DFT results

Crystal	System	Theory	Remark	Result
underdense amorphous InGaZnO4 of density 4.75 g/cm³	In atom (neighbours O at 1.99, 2.03, 2.07 and 2.15 Å; nearest metal Ga at 2.90 Å; 4.58 Å from the defect) at an O vacancy (charge +1; the missing O was bonded to 1 In, 1 Ga and 1 Zn; nearest metals Zn at 1.9 Å, In at 2.1 Å, Ga at 2.1 Å, Ga at 3.1 Å and Zn at 3.7 Å)	HSE06 on r²SCAN geometries	not checked against measurements; a learned potential made the glass; this method's Ga and In couplings were 30 to 70% too small in two measured radicals; the isotropic part lacks core polarization; this form is never the stable one in HSE06	a_iso(¹¹⁵In) 32.6 MHz; principal value of A(¹¹⁵In) with the smallest magnitude 29.7 MHz; ¹¹⁵In hyperfine coupling tensor principal component (intermediate in magnitude) 30.8 MHz; ¹¹⁵In hyperfine interaction along the principal axis of strongest coupling 37.2 MHz
hydroxylated α-cristobalite SiO2(101) (single silanols, 4.9 OH/nm²)	C atom (in C4H12NO3Si; bonded to 3 H and Si; one of 2 alike) of the adsorbed product of the step O-SiMe2(NMe2)* + O3 → O-SiMe2(NMeCH2-OOOH)* (earlier: SiMe2(NMe2)2 binds at O-H and loses NMe2 as HNMe2), adsorption density 0.61 nm⁻²	r²SCAN ΔSCF on r²SCAN+rVV10 geometries	its lab check passed, but had no case like this; the product may have lower forms	C 1s XPS peak position on a binding-energy scale zeroed at the adsorbate-free surface's vacuum level and calibrated with one measured line 289.80 eV